Calculated properties

* diamond-cubic Ge [Fd-3m], C on Ge's site next to interstitial H, at the measured lattice, charge 0, spin 1/2, about C3v symmetry, nucleus: Ge with 4 Ge at 2.41 to 2.45 Å, 2.41 Å from the atom with the most spin, mean of 3 alike: HSE06 (remark: the isotropic part lacks core polarization) isotropic ⁷³Ge hyperfine constant 3.49 MHz, ⁷³Ge anisotropic hf coupling A_aniso (A∥ = A_iso + 2A_aniso) -0.76 MHz